Crystal & Case & Theory & Remark & Result \\
\hline
Si(111), with one F on each top Si atom & etch step (*Si)SiF3 + F(g) → *Si• + SiF4(g) (F• breaking the last Si-Si back bond; once the site has reacted with 2 F2), 1.15 nm² cell & HSE06-D3(BJ)//r²SCAN+rVV10 & not checked against measurements; an adsorbed atom starts beneath the surface & reaction energy (from the separated reactants to the separated products) -4.70 eV \\
4H-SiC(0001), with one OH on each top Si atom & reaction O-H* + Hf(NMe2)4 → O-Hf(NMe2)3* + HNMe2 (with further changes of bonds; Hf(NMe2)4 = tetrakis(dimethylamido)hafnium), 0.98 nm² cell & HSE06-D3(BJ)//r²SCAN+rVV10 & not checked against measurements; includes a surface proton's move; on the hexagonally stacked one of this polytype's two terraces & reaction energy (from the separated reactants to the separated products, with the surface annealed) -3.15 eV \\
decomposition of surface-bound CCHCHCHC to surface-bound CHCHC and CHC on aluminum-terminated Al$_{3}$Ta(110) & - & RPBE//rev-vdW-DF2 & not checked against measurements & reaction energy (each species adsorbed separately) 0.51 eV \\
reaction Ti(N(CH3)2)2* → Ti(CH3NCH2)(N(CH3)2)* + H* on N/Ti-terminated TiN(100) & - & optB88-vdW//rev-vdW-DF2 & this method puts whole depositions too far uphill & reaction energy (each species adsorbed separately) 0.61 eV \\
the reaction Mo((CH3)3CN)2* → Mo(CH3C(CH2)(CH3)N)((CH3)3CN)* + H* on Si-terminated tetragonal MoSi2(112) & - & rev-vdW-DF2 & this method puts whole depositions too far uphill & reaction energy (each species adsorbed separately) -0.51 eV \\
the reaction N(CH3)2* + H2O* → HN(CH3)2* + OH* on Mo(111) & - & r²SCAN+rVV10//rev-vdW-DF2 & not checked against measurements & reaction energy (each species adsorbed separately) -0.44 eV \\
amorphous WO3 with 4.1 OH per nm² (a model of tungsten's native oxide) & reaction O-H* + MoO2Cl2 → O-MoO2Cl* + HCl at a full inhibitor layer of acetic acid (bound by AcOH + OH* → C2H3O2* + H2O; 3.4 per nm²), 1.46 nm² cell & rev-vdW-DF2//r²SCAN+rVV10 & not checked against measurements; one patch of a glass that a learned potential made & reaction energy (from the separated reactants to the adsorbed products) 0.23 eV; reaction energy (from the separated reactants to the separated products) 0.62 eV \\
SiH$_{2}$I$_{2}$_ads → SiHI$_{2}$_ads + H_ads step on the Ru/Si-terminated surface of CsCl-type RuSi(110) & - & rev-vdW-DF2 & not checked against measurements & reaction energy (each species adsorbed separately) -0.50 eV \\
bare W(110) slab & reaction HfCl4 → HfCl3* + Cl* at a full inhibitor layer of 1,2-ethanedithiol (bound by ethanedithiol → C2H4* + 2 S* + H2; 2.0 per nm²), less one molecule per cell,, simulation cell cross-section 1.48 nm² & optB88-vdW//r²SCAN+rVV10 & not checked against measurements; the inhibitors move aside, over an unknown barrier & reaction energy (from the separated reactants to the adsorbed products) -1.72 eV \\
CoH(PF$_{2}$)(PF$_{3}$)* dissociation to Co(PF$_{2}$)(PF$_{3}$)* + H* on the CoAl(110) surface exposing both Al and Co & - & r²SCAN+rVV10//rev-vdW-DF2 & this method puts whole depositions too far uphill; the slab's lower magnetic state isn't used & reaction energy (each species adsorbed separately) 0.05 eV \\
bare Ru(0001) slab & reaction Ru(chd)(CO)3 → Ru(chd)(CO)2* + CO* (Ru(chd)(CO)3 = tricarbonyl(1,3-cyclohexadiene)ruthenium) at a full inhibitor layer of bis(dimethylamino)dimethylsilane (bound by SiMe2(NMe2)2 → SiC6H17N2* + ½ H2; 1.9 per nm²), less one molecule per cell,, simulation cell cross-section 1.57 nm² & r²SCAN+rVV10 & not checked against measurements & reaction energy (from the separated reactants to the adsorbed products) -4.01 eV \\
the reaction CCHCHCHC* → CHCHC* + CHC* on Si-terminated Mo3Si(110) & - & rev-vdW-DF2 & not checked against measurements & reaction energy (each species adsorbed separately) -0.06 eV \\